Calculated properties

With DFT-r2SCAN, we obtain for 2H-CuAlO2 in P63/mmc, no. 194 a lowest optical phonon at the zone centre (negative if imaginary) of 77.18 cm⁻¹.
With optB88-vdW, we obtain for the silver copper aluminum telluride AgCuAl2Te4 in I-4, no. 82 (+2% equibiaxial strain in (100)) a volume of 30.7 Å³ per atom.
Calculations on the magnesium gold aluminum silicide Mg3AuAl3Si2 in P-62m, no. 189 with TM yield an energy of formation of -0.23 eV per atom.
With optB88-vdW, we obtain for ordered LiSn0.5Ge0.5Te2 in Fmm2, no. 42 a density of states within about 0.2 eV of the Fermi level of 0.092 states/eV per atom.